Computed values

rev-vdW-DF2 gives CNCO(ads) → CN(ads) + CO(ads) on Ru(10-15) (remark: not checked against measurements) a reaction energy relative to isolated adsorbed species, without coadsorbate interactions of -1.60 eV.